DFT results

Mg$_{14}$ZnGa in #38 / r²SCAN / width of the hyperbolic frequency range 0.00 eV / average interband ε₂ between 800 and 2500 nm 88
Sr$_{2}$Mg$_{2}$Al$_{15}$ in #166 / r²SCAN / width of the hyperbolic frequency range 0.00 eV / average interband ε₂ between 800 and 2500 nm 81